Calculations on a neutral hydrogen interstitial in ZrSeTe in P3m1 (supercell of 27 atoms) with PBE+D3(BJ) yield a mean density of states in a window of roughly ±0.4 eV centred on EF of 0.255 states/eV per atom.

With hybrid DFT (HSE06), we obtain for a neutral O interstitial in AlSb in F-43m (54-atom cell) a theoretical widest gap in the density of states around EF of 1.846 eV and a theoretical electronic gap between occupied and empty levels of 1.846 eV. Measurements on undoped AlSb (F-43m) find a band gap of 1.58 eV (indirect).

Calculations on HfIrSi2 in Pmn2_1 with PET-OMat-S (machine-learned potential) yield an average volume per atom of 15.3 Å³/atom.

Calculations on Sn3GeO8 in Pmmm with HSE06@PBE yield a theoretical widest gap in the density of states around EF of 2.535 eV and a theoretical electronic gap between occupied and empty levels of 2.535 eV.

Calculations on MgSn3O4 in Pmm2 with PBE+D2 (remark: doubtful: it includes the strain energy of another functional's geometry) yield a heat of formation of -1.58 eV/atom.

With DFT (PBE), we obtain for a neutral silicon monovacancy (site 1 of 2) in GeSi2N4 in Cc (supercell size: 28 atoms, reference: pure elements) (remark: doubtful: it includes the strain energy of another functional's geometry) a formation energy E_f of 9.52 eV.

With PBE+D4, we obtain for the (001) facet of stishovite (SiO2) in P4_2/mnm (slab thickness = 6.7 Å) a CBM depth below vacuum of 4.69 eV. When SiO2 (amorphous) is measured, the electron affinity is 0.9 eV (300 K, approximate).

Calculations on the (100) Ga2Al3Sb5 surface in C2 (slab thickness = 14.6 Å) with r2SCAN+rVV10 (remark: doubtful: it includes the strain energy of another functional's geometry) yield a surface energy σ of 1.08 J/m^2.

With DFT (PBE), we obtain for the (100) NiCuAl surface in Imm2 (slab thickness = 6.9 Å) a mean density of states in a window of roughly ±0.2 eV centred on EF of 0.576 states/eV per atom.

With PET-OMAD-S (machine-learned potential), we obtain for the (100) surface of TaNbSe8 in P422 (18.0 Å film) a surface energy σ of 0.08 J/m^2.

Calculations on a neutral Mg vacancy (site 3 of 3) in Mg5ZnO6 in C2/m (24-atom cell, from the pure elements) with DFT (LDA) (remark: doubtful: it includes the strain energy of another functional's geometry) yield a formation energy E_f of 8.44 eV.

With PET-OMat-S (machine-learned potential), we obtain for the (11-20) theta-TaN surface in P-6m2 (slab thickness = 13.3 Å) a surface energy σ of 2.58 J/m^2.